First-principles data

According to DFT (r2SCAN), TaAu3 (I4/mmm) has a compression modulus of 199 GPa.

According to MACE-MPA-0 (machine-learned potential), In4AlP4Sb (#44) has a compression modulus of 65 GPa.

According to PET-OMAD-S+D3(BJ) (machine-learned potential), Sc4GaN5 (#119) (same cell size and shape as In4GaN5) has a compression modulus of 112 GPa.

According to MACE-MPA-0 (machine-learned potential), MgLi2GeS4 (#121) has a compression modulus of 39 GPa.

At the PET-OMat-S (machine-learned potential) level, Pd7AlGe2 (#139) shows a compression modulus of 148 GPa.

According to PET-OMat-S (machine-learned potential), Mn4Hg2S5Se (#156) has a compression modulus of 55 GPa.

At the DFT (PBEsol) level, YInHf2O7 (Imma) shows a compression modulus of 172 GPa.

According to PET-OMat-S (machine-learned potential), Hf2Co2Zn (#127) has a compression modulus of 125 GPa.

According to PET-OMat-S (machine-learned potential), Cr6SnSi (#143) has a compression modulus of 203 GPa.

At the PET-OMAD-S (machine-learned potential) level, Al4BAs5 (I-4m2) shows a compression modulus of 76 GPa.

At the DFT (r2SCAN) level, Pd5Sn (Pmmn) (on the lattice of Pd5Al) shows a compression modulus of 243 GPa.

At the SevenNet-0 (machine-learned potential) level, Heusler MnRh2Si shows a compression modulus of 225 GPa.

At the PET-MAD-S 1.6 (machine-learned potential) level, Pd2AgSn (#47) shows a compression modulus of 114 GPa.

According to DFT (r2SCAN), Rh2Au (#164) has a compression modulus of 222 GPa.

According to rVV10, Sr3Bi2Se4Te2 (R-3m) has a compression modulus of 38 GPa.

At the PET-OMAD-S (machine-learned potential) level, In3Al2As2Sb3 (#160) shows a compression modulus of 47 GPa.